Mo4SeTe7 [Pm] / LDA (remark: doubtful: it includes the strain energy of another functional's geometry) / enthalpy of formation: -0.26 eV per atom
ordered TaSi<sub>0.5</sub>Ge<sub>0.5</sub> [Pmmm] / TPSS (remark: doubtful: it includes the strain energy of another functional's geometry) / enthalpy of formation: -0.19 eV per atom
RuZrPbSnO<sub>6</sub> [Imm2] / r2SCAN (remark: doubtful: it includes the strain energy of another functional's geometry) / enthalpy of formation: -1.92 eV per atom
TiNbSiGe [Pm] / PBE / enthalpy of formation: -0.53 eV per atom